With rev-vdW-DF2, we obtain for solid Fe(C5H7O3)3 (C5H7O3 has SMILES COC(=O)C=C(C)[O-]) (hypothetical molecular crystal built by substitution into the Al analogue's structure, P-1, 2 f.u. per primitive cell) an average Fe-O bond distance of 2.019 Å, a smallest intermolecular O–H separation of 2.42 Å, a smallest intermolecular C–H separation of 2.86 Å, a min. intermol. C-C dist. of 3.43 Å and a smallest intermolecular Fe–C separation of 4.26 Å.